Simulation summary

- baddeleyite-type hafnium dioxide, O-site F, O site (3 × Hf, 2.04–2.14 Å), q = +1: r²SCAN (remark: such values missed their lab check, which had only other elements; the frozen core may make Hf's shifts 10 to 20% too large) initial-state Hf 4f binding-energy shift from the perfect crystal (one atom 2.2 Å from the defect's centre, the lower in value of 2 sorts there) 0.42 eV, initial-state Hf 4f binding-energy shift from the perfect crystal (one atom 2.2 Å from the defect's centre, the higher in value of 2 sorts there) 0.52 eV, initial-state Hf 4f binding-energy shift from the perfect crystal (one atom 2.3 Å from the defect's centre) 0.43 eV, initial-state Hf 4f binding-energy shift from the perfect crystal (one atom 3.6 Å from the defect's centre) 0.20 eV